DFT results

rev-vdW-DF2//r²SCAN+rVV10 run on initially bare amorphous InGaZnO4, after adsorbing 6.0 HBr per nm², removal of one surface atom as H2O(g), 1.16 nm² cell (remark: not checked against measurements; a rebuilt layer, which a real surface needn't reach; an upper bound; one patch of a glass that a learned potential made) finished: minimum removal energy over the sites sampled, any ligands coming from the surface = 1.45 eV
r²SCAN+rVV10 run on BN (P6₃/mmc), layered hexagonal structure finished: Bader charge of B (on the site beside 3 N) = 2.28 e, Bader charge of N (on the site beside 3 B) = -2.28 e